Computed values

## ScRh₃B₄ (P6₃/m), neutral B vacancy (8-fold site), 32-atom host supercell
r²SCAN results
average DOS within approximately ±0.4 eV of the Fermi level: 0.263 states/eV per atom

## MgTiCu₄ (F-43m), Hf on the Ti site, substituted fraction x = 1/4
TM results
average DOS within approximately ±0.4 eV of the Fermi level: 0.607 states/eV per atom

## MgHfPt₁₄ (P4/mmm), neutral Pt vacancy (site 4 of 5), 32-atom host supercell
HSE results
average DOS within approximately ±0.4 eV of the Fermi level: 0.720 states/eV per atom

## PdSi2P3 (Imm2)
optB88-vdW results
average DOS within approximately ±0.4 eV of the Fermi level: 0.151 states/eV per atom

## Cu2Au2In5Sn3 (Fmm2)
DFT-LDA results
average DOS within approximately ±0.4 eV of the Fermi level: 0.343 states/eV per atom

## Ca₂Rh₃Pt (R-3m), Mg on the Ca site, substituted fraction x = 1/8
HSE results
average DOS within approximately ±0.4 eV of the Fermi level: 0.502 states/eV per atom

## Fe₄GaAl₃ (Pmmm), Mn on the Fe site (next to 6 Al and 2 Ga), substituted fraction x = 1/16
GGA-PBEsol results
average DOS within approximately ±0.4 eV of the Fermi level: 1.071 states/eV per atom
spin polarization ratio near the Fermi energy: -54.54 %
net magnetic moment of the simulation cell (spin only): 11.91 μB
maximum local spin moment: 2.344 μB

## Sn₃Ge₂ (F222), Si on the Sn site (site 2 of 3), substituted fraction x = 1/18
r2SCAN+SOC results
average DOS within approximately ±0.4 eV of the Fermi level: 0.057 states/eV per atom

## In₃Au₃PdSn₂ (P3m1), Sb on the Sn site (10-fold site), substituted fraction x = 1/8
HSE12s results
average DOS within approximately ±0.4 eV of the Fermi level: 0.314 states/eV per atom

## TaMo₂S₆, two-dimensional (2D) nanosheet
r2SCAN+SOC results
average DOS within approximately ±0.4 eV of the Fermi level: 0.287 states/eV per atom

## Sr₂Au₆Ge₃ (P31m), In on the Au site (3-fold site), substituted fraction x = 1/18
r²SCAN results
average DOS within approximately ±0.4 eV of the Fermi level: 0.355 states/eV per atom

## ScHfSb (P4/nmm), Ge on the Sb site, substituted fraction x = 1/8
GGA-PBEsol results
average DOS within approximately ±0.4 eV of the Fermi level: 0.788 states/eV per atom

## Mg₂Nb₁₆C₉ (C2/m), intermediate defect pair
r2SCAN+rVV10 results
average DOS within approximately ±0.4 eV of the Fermi level: 0.487 states/eV per atom
pair interaction energy E_int (negative values indicate attraction): -0.191 eV

## Zr5Te6 (P-3m1), Sb substituting for Zr (site 1 of 4), 1 in 15
r²SCAN results
average DOS within approximately ±0.4 eV of the Fermi level: 0.617 states/eV per atom

## Hf₅ZrC₆ (P-3m1), neutral interstitial H, 36-atom host supercell
r²SCAN results
average DOS within approximately ±0.4 eV of the Fermi level: 0.122 states/eV per atom

## CrPd₉Ag₂ (P4/mmm), Cu on the Pd site (site 1 of 4), substituted fraction x = 1/18
r²SCAN results
remark: not the ground state
average DOS within approximately ±0.4 eV of the Fermi level: 0.961 states/eV per atom
spin polarization ratio near the Fermi energy: 22.02 %
net magnetic moment of the simulation cell (spin only): 6.363 μB
maximum local spin moment: 3.281 μB

## Hf₂CN (R3m), neutral interstitial C, 28-atom host supercell
GGA-PBEsol results
average DOS within approximately ±0.4 eV of the Fermi level: 0.304 states/eV per atom

## MnP-type palladium monosilicide (Pnma)
HSE12s results
average DOS within approximately ±0.4 eV of the Fermi level: 0.225 states/eV per atom

## Ca2Rh4InGa3 (P-4m2)
N12 results
average DOS within approximately ±0.4 eV of the Fermi level: 0.412 states/eV per atom

## BaPtGa₃ (I4mm)
MS0 results
average DOS within approximately ±0.4 eV of the Fermi level: 0.477 states/eV per atom

## TiWMoAl (F-43m), neutral Al vacancy, 32-atom cell
HSE results
average DOS within approximately ±0.4 eV of the Fermi level: 0.525 states/eV per atom

## IrPt₄Ni₇ (P-3m1)
AM05 results
average DOS within approximately ±0.4 eV of the Fermi level: 1.457 states/eV per atom
spin polarization ratio near the Fermi energy: -46.74 %
maximum local spin moment: 0.794 μB

## CaLa₂CBi (P4/mmm)
SOGGA results
average DOS within approximately ±0.4 eV of the Fermi level: 0.555 states/eV per atom

## Zr₂RhPt₃Si₄ (P-4m2)
HSE12s results
average DOS within approximately ±0.4 eV of the Fermi level: 0.167 states/eV per atom